At the the study of adsorption in HSE06+D4 (starting from r2SCAN's structures) level, the (110) surface of Ru2AlGe [Fm-3m] shows an adsorption energy of H by HSE06+D4 of -0.74 eV, an adsorption energy of CO by HSE06+D4 of -2.35 eV and an adsorption energy of H less that of CO by HSE06+D4 of 1.61 eV.
At the the study of adsorption in HSE06+D4 (starting from r2SCAN+rVV10's structures) level, the (0 1 1) SnAlCuS₄ surface [Imma, orthorhombic] shows an adsorption energy of H by HSE06+D4 of -1.41 eV.
At the the study of adsorption in HSE06+D4 (starting from r2SCAN+rVV10's structures) level, the (0 1 0) ZnLaCsTe₃ surface [Cmcm, orthorhombic] shows an adsorption energy of H by HSE06+D4 of 1.54 eV.
According to the study of adsorption in HSE06+D4 (starting from r2SCAN's structures), the (1 3 0) GaTi₄N₂ surface [Cmcm, orthorhombic] has an adsorption energy of H by HSE06+D4 of -1.34 eV, an adsorption energy of N by HSE06+D4 of -2.45 eV and an adsorption energy of H less that of N by HSE06+D4 of 1.11 eV.
At the the study of adsorption in HSE06+D4 (starting from r2SCAN's structures) level, the (1 0 0) alpha-SrCN₂ surface [Pnma, orthorhombic] shows an adsorption energy of H by HSE06+D4 of 1.45 eV.
According to the study of adsorption in HSE06+D4 (starting from r2SCAN's structures), the (10-10) Mo₃InSe₃ surface [P6₃/m, hexagonal] (remark: at this coverage) has an adsorption energy of H by HSE06+D4 of 0.78 eV, an adsorption energy of OH by HSE06+D4 of -0.18 eV and an adsorption energy of H less that of OH by HSE06+D4 of 0.96 eV.
According to the study of adsorption in HSE06+D4 (starting from r2SCAN+rVV10's structures), the (110) surface of Sr4Bi2O [I4mm] (remark: at this coverage) has an adsorption energy of H by HSE06+D4 of 0.44 eV.
At the the study of adsorption in HSE06+D4 (starting from r2SCAN's structures) level, the (10-11) UCr₂O₆ surface [P-31m, trigonal] shows an adsorption energy of H by HSE06+D4 of -1.09 eV, an adsorption energy of CH3 by HSE06+D4 of -0.90 eV and an adsorption energy of H less that of CH3 by HSE06+D4 of -0.19 eV.
At the the study of adsorption in HSE06+D4 (starting from r2SCAN's structures) level, the (11-23) Ti₃ON surface [R3c, rhombohedral] (remark: on one of two sides that nearly tie) shows an adsorption energy of H by HSE06+D4 of -1.21 eV.
At the the study of adsorption in HSE06+D4 (starting from r2SCAN's structures) level, the (510) surface of Dy13Tl2 [C2/m] shows an adsorption energy of H by HSE06+D4 of -1.32 eV.
According to the study of adsorption in HSE06+D4 (starting from r2SCAN's structures), the (10-17) Nb₂Ti₂C₃ surface [R-3m, rhombohedral] has an adsorption energy of H by HSE06+D4 of -1.76 eV.
According to the study of adsorption in HSE06+D4 (starting from r2SCAN+rVV10's structures), the (0001) Sn₃Bi₂Te₆ surface [R-3m, rhombohedral] has an adsorption energy of H by HSE06+D4 of 1.21 eV.
According to the study of adsorption in HSE06+D4 (starting from r2SCAN's structures), the (10-17) surface of PdAg6 [R-3m] has an adsorption energy of H by HSE06+D4 of -0.27 eV, an adsorption energy of CO by HSE06+D4 of -1.43 eV and an adsorption energy of H less that of CO by HSE06+D4 of 1.15 eV.
According to the study of adsorption in HSE06+D4 (starting from r2SCAN's structures), the (1 0 3) Nb₂La₃N₆ surface [I4/mmm, tetragonal] has an adsorption energy of H by HSE06+D4 of -1.14 eV, an adsorption energy of Cl by HSE06+D4 of -3.59 eV and an adsorption energy of H less that of Cl by HSE06+D4 of 2.44 eV.
According to the study of adsorption in HSE06+D4 (starting from r2SCAN's structures), the (2 0 1) Cu₂RhZr surface [Pmmn, orthorhombic] has an adsorption energy of H by HSE06+D4 of -0.954 eV.
At the the study of adsorption in HSE06+D4 (starting from r2SCAN's structures) level, the (0 0 1) Ti₄CO₅ surface [C2/m, monoclinic] shows an adsorption energy of H by HSE06+D4 of -0.54 eV.
According to the study of adsorption in HSE06+D4 (starting from r2SCAN+rVV10's structures), the (0 0 1) orthorhombic CuTe surface has an adsorption energy of H by HSE06+D4 of 0.66 eV, an adsorption energy of CH3 by HSE06+D4 of 1.54 eV and an adsorption energy of H less that of CH3 by HSE06+D4 of -0.88 eV.
According to the study of adsorption in HSE06+D4 (starting from r2SCAN's structures), the (0001) Zr₂O surface [P312, trigonal] (remark: on one of two sides that nearly tie) has an adsorption energy of H by HSE06+D4 of -1.19 eV.